DFT results

PbMgBiH (P4/nmm) | GGA-PBEsol | near-Fermi-level density of states (DOS, window half-width ≈ 0.2 eV) 0.139 states/eV per atom
NaHSe (Amm2) | PBE0 | calculated smallest direct gap 3.696 eV
Zr$_5$Zn (P$\bar{6}$2m) | PET-MAD-S 1.6 (machine-learned potential) | G$_{Hill}$ 27.03 GPa | aggregate Young's modulus Y (VRH) 73.17 GPa | elastic tensor component C$_{11}$ 114.8 GPa | elastic tensor component C$_{12}$ 71.93 GPa | elastic tensor component C$_{13}$ 57.72 GPa | elastic tensor component C$_{33}$ 145.5 GPa
Pt2Si3Ge (Pm) | r²SCAN | cell volume per atom 16.4 A^3/atom